Computed values

* monoclinic TlThTe2Br (P21/m), (010)-oriented surface, 8.9 Å slab: r2SCAN surface energy 0.42 J/m2
* Zr3Co2Cu3 (P-62m), (10-10) surface, 17.0 Å film: HSE06 (remark: doubtful: it includes the strain energy of another functional's geometry) surface energy 2.17 J/m2
* trigonal CuNaBrI (P3m1), (11-20)-oriented surface, 4.3 Å slab: HSE06 surface energy 0.09 J/m2
* orthorhombic MoTaB (Cmcm), (001)-oriented surface, 6.3 Å slab: BEEF-vdW (remark: doubtful: it includes the strain energy of another functional's geometry) surface energy 3.53 J/m2
* cubic Co6BSn2 (Fm-3m), (111)-oriented surface, 4.3 Å slab: SevenNet-0 (machine-learned potential) surface energy 1.34 J/m2
* tetragonal TlAgI2 (I4/mcm), (100)-oriented surface, 8.2 Å slab: PET-MAD-S 1.6 (machine-learned potential) surface energy 0.14 J/m2
* tetragonal Ni2Pt4CoFe (I4/mmm), (100)-oriented surface, 3.8 Å slab: HSE06 (remark: doubtful: it includes the strain energy of another functional's geometry) surface energy 2.06 J/m2
* tetragonal IrTi2Ge2 (P4/mnc), (101)-oriented surface, 9.6 Å slab: PBEsol surface energy 1.53 J/m2
* orthorhombic ZnHgS2 (Pmc21), (010)-oriented surface, 20.7 Å slab: Stillinger-Weber (force field) surface energy 0.61 J/m2
* tetragonal Al5Ni2Co3 (P4/mmm), (110)-oriented surface, 8.0 Å slab: PBEsol surface energy 2.19 J/m2
* LaRhNiAl2 (P4/nmm), (100) surface, 4.3 Å film: r²SCAN+rVV10 surface energy 1.41 J/m2
* tetragonal InRuSc (I4mm), (110)-oriented surface, 9.5 Å slab: vdW-DF3-opt1 (remark: doubtful: it includes the strain energy of another functional's geometry) surface energy 1.66 J/m2
* monoclinic NiCo2TiSi2 (P21/m), (010)-oriented surface, 7.3 Å slab: mBEEF (remark: doubtful: it includes the strain energy of another functional's geometry) surface energy 2.51 J/m2
* Ca5Ga (P4/mmm), (110) surface, 10.6 Å film: optB88-vdW (remark: doubtful: it includes the strain energy of another functional's geometry) surface energy 0.73 J/m2
* Pb4SnS4Te (R3m), (11-20) surface, 6.3 Å film: PET-OMAD-S (machine-learned potential) (remark: doubtful: the cells may differ in a second way, such as a distortion that only some of them made, so their differences needn't come from the stated change) surface energy 0.53 J/m2
* monoclinic Ga4Ir2Sr3 (C2/m), (010)-oriented surface, 8.9 Å slab: PBEsol surface energy 0.97 J/m2
* Co2NiGa3 (P-3m1), (10-10) surface, 3.5 Å film: r2SCAN (remark: doubtful) surface energy 1.67 J/m2
* tetragonal Pt2IrNb3 (P4/mmm), (110)-oriented surface, 4.0 Å slab: PET-OMAD-S (machine-learned potential) surface energy 2.59 J/m2
* tetragonal Ni2HfB2 (I4/mmm), (100)-oriented surface, 8.5 Å slab: PET-OMat-S (machine-learned potential) surface energy 2.75 J/m2
* LaPtGa3 (I4mm), (100) surface, 8.7 Å film: HSE06 (remark: doubtful: it includes the strain energy of another functional's geometry) surface energy 1.21 J/m2
* orthorhombic gallium monoxide (Imm2), (110)-oriented surface, 11.5 Å slab: r2SCAN surface energy 2.10 J/m2
* tetragonal vanadium monoxide (P4/nmm), (001)-oriented surface, 8.9 Å slab: PBEsol+U (remark: doubtful: it includes the strain energy of another functional's geometry) surface energy -1.24 J/m2
* orthorhombic CuPd2Zr (Pmmn), (100)-oriented surface, 4.6 Å slab: PBEsol surface energy 1.70 J/m2
* monoclinic SnPb4Se2Te3 (Cm), (010)-oriented surface, 6.7 Å slab: HSE06 surface energy 0.37 J/m2